Crystal	System	Method	Remark	Result
clean (0001) surface of β-Si<sub>3</sub>N<sub>4</sub>	C atom (bonded to 3 H and Si; one of 3 alike) of intact adsorbed SiHMe3, coverage 0.67 per nm²	r2SCAN+rVV10	the surface is metastable, as it has a lower form; at best metastable, as a reacted form is lower	C–H bond length 1.09 Å; C–Si bond length 1.85 Å; vertical distance above the highest heavy atom of the adsorbate-free surface 2.5 Å
dried amorphous SiO2, with strained, exposed Si and 1.4 free OH per nm²	C atom (bonded to 3 H and N; one of 6 alike) of intact adsorbed ZrCp(NMe2)3, coverage 0.69 per nm²	r2SCAN+rVV10	one small patch, and a learned potential made the glass; the surface is metastable, as it has a lower form; partly dissociated, with a bond stretched by over 18%; at best metastable, as a reacted form is lower	C–H bond length 1.09 Å; C–N bond length 1.48 Å; vertical distance above the highest heavy atom of the adsorbate-free surface 0.9 Å